DFT results

| formula | symmetry | theory | result |
|---|---|---|---|
| Lu2FeCoC2 | P4_2/mcm | DFT (PBEsol) | bulk modulus 153 GPa |
| InTi2RuO5 | Pmma | r2SCAN+U | mass density 5.41 g/cm3; decomposition energy (negative if stable) 109 meV per atom; density of states at the Fermi level 0.18 per eV per atom |
| CuCdO2 | I4_1/a | r2SCAN+U | heat of formation -0.96 eV per atom |
| Ti6Cr6Ge3SiSb2 | P31m | r2SCAN meta-GGA | maximum local magnetic moment 2.60 μ_B; magnetization 0.44 T; absolute DOS spin polarization at E_F 18 %; E(lowest non-FM order) − E(FM) 134 meV per magnetic atom |